{"formula": "monoclinic TiTaAl6", "sg": "C2/m", "xc": "r2SCAN meta-GGA", "average of the 12 shortest interatomic distances from the Ta site [Å]": 2.819}